DFT results

We ran SevenNet-0 (machine-learned potential) on HfZrSn2O8 in P-1 (1 + 1 superlattice) and found that its θ_D from the mean sound velocity is 492.9 K.
When SnGeSi4 in Pmma (2 + 2 superlattice) is calculated with PBEsol (remark: doubtful), the θ_D from the mean sound velocity is 422.8 K.
We ran AM05 on CuAu-ordered InGaSb₂ (1/1 superlattice) (remark: doubtful) and found that its θ_D from the mean sound velocity is 213.5 K.
When MoWN₂ in P3m1, #156 (2/2 superlattice) is calculated with PET-OMat-S (machine-learned potential), the θ_D from the mean sound velocity is 618.2 K.
When HfFeNi in Imma, #74 (1/1 superlattice) is calculated with MACE-MPA-0 (machine-learned potential), the θ_D from the mean sound velocity is 339.4 K.
We ran MACE-MPA-0 (machine-learned potential) on W₆ReMo in P4̄m2, #115 (1/1 superlattice) and found that its θ_D from the mean sound velocity is 297.8 K.
When Co₃Ni₃N₂ in P321, #150 (1/1 superlattice) is calculated with MACE-MPA-0 (machine-learned potential), the θ_D from the mean sound velocity is 441.8 K.
We ran PBEsol on Sc₂TaNbRu₄ in P4/nmm, #129 (2/2 superlattice) and found that its θ_D from the mean sound velocity is 425.1 K.
When PbSnSSe in Pmm2, #25 is calculated with MACE-MPA-0 (machine-learned potential), the θ_D from the mean sound velocity is 157.9 K.
We ran SevenNet-0 (machine-learned potential) on In2PSb in R3m and found that its θ_D from the mean sound velocity is 162.5 K.
When Bi₂ScAlO₆ in R3, #146 (1/1 superlattice) is calculated with SevenNet-0 (machine-learned potential), the θ_D from the mean sound velocity is 365.2 K.
When Ti₂PI in P6̄m2, #187 is calculated with PBE, the θ_D from the mean sound velocity is 378.0 K.
When BaSrCuO₂Te in P4mm, #99 (1/1 superlattice) is calculated with MACE-MPA-0 (machine-learned potential), the θ_D from the mean sound velocity is 278.9 K.
When In₂AlGaSb₄ in Pm, #6 (1/1 superlattice) is calculated with PET-OMAD-S (machine-learned potential), the θ_D from the mean sound velocity is 220.3 K.
We ran PET-OMat-S (machine-learned potential) on Ga₄PAsBiSb in Cm, #8 (1/1 superlattice) and found that its θ_D from the mean sound velocity is 250.5 K.
When GeZrO4 in Pc is calculated with SevenNet-l3i5 (machine-learned potential), the θ_D from the mean sound velocity is 564.0 K.